compound	symmetry	case	method	remark	result
hafnium(IV) silicate	No. 141	Nb_Si defect	G0W0@r²SCAN + r²SCAN relaxation energies	less sure for a partly filled d or f shell; the host's gap may be too narrow; not converged with the cell's size; not checked against measurements	transition level above valence band (+1/0) 5.26 eV
bare (111)-oriented nickel surface	-	surface Ni atom (bonded to H and 9 Ni, and to N of the adsorbate; 0.2 Å above the adsorbate-free surface's top heavy atom) beside the adsorbed product of the step N2H4 → NHNH2* + H* (N2H4 dissociates at a bond to H), coverage 1.20 × 10¹⁴ cm⁻²	RPBE ΔSCF on r²SCAN+rVV10 geometries	the product may have lower forms; about the mean of a spin-split line	core-level Ni 2p3/2 binding-energy shift (relative to the substrate's own line) 0.14 eV
MoF6 adsorbed on bare Cu(100)	-	coverage 0.99 per nm², intact	r²SCAN+rVV10	-	net Bader charge on the adsorbate -1.14 e; work function change on adsorption 1.16 eV; magnitude of the adsorbate's Hirshfeld spin moment 1.32 μB
amorphous Ga2O3	-	O atom (bonded to 3 Ga; 3.03 Å from the defect) at interstitial H (charge -1; as H on metal; nearest metals Ga at 1.6 Å, Ga at 1.8 Å, Ga at 3.3 Å, Ga at 3.3 Å and Ga at 3.4 Å)	r²SCAN	not checked against measurements; a learned potential made the glass; usually not the lowest form at this charge; without the cell's charged background, about 0.2 eV higher per unit of positive charge; with the core hole its sign may differ	initial-state O 1s binding-energy shift (relative to its element's mean in the defect-free film) -0.08 eV; initial-state O 1s binding-energy shift (relative to the same atom without the defect) -0.05 eV